First-principles data

1. amorphous InGaZnO4, O atom (bonded to 3 In and 1 Zn at 2.06 to 2.41 Å), defect-free, quenched sample 1: LAK on r2SCAN geometries (remark: such values missed their lab check; a learned potential made the glass; the sign means little, as η is near 1) ¹⁷O NMR quadrupolar coupling parameter C_Q 1.86 MHz